DFT results

Compound; Symmetry; Theory; Density of electronic states at ε_F [per eV per atom]
ThTiSi3; P63/mmc; DFT (r2SCAN); 0.53